| Crystal | Space group | System | Theory | Vacuum work function [eV] |
|---|---|---|---|---|
| Lu-Au compound LuAu3 | - | thin film exposing the (100) face, ca. 7 Å thick, outermost gold exchanged for copper | r²SCAN | 3.83 |
| Mg-La-Zn compound MgLaZn | #189 | (10-10) surface, 12.7 Å thick film | r2SCAN+SOC | 2.75 |